DFT results

Compound, Case, Theory, Remark, "Energy relative to the mean of the two neighbouring charge states (positive if this form is never stable, counting only the hydride at -1) [eV]"
amorphous In-Ga oxide (In:Ga = 1:1), "interstitial H (charge 0; as a hydroxyl; nearest metals Ga at 2.4 Å, Ga at 2.6 Å, In at 2.7 Å, In at 2.8 Å and Ga at 2.8 Å)", DFT-HSE06, not checked against measurements; a learned potential made the glass, 0.30